DFT (LDA) predicts that SiAl2 (P-3m1) (on the lattice of GaAl2) has a density of states within about 0.2 eV of the Fermi level of 0.434 states/eV per atom.
r2SCAN+rVV10 gives Al$_{2}$PAs (P$\bar{4}$m2) a volume of 21.5 Å³ per atom.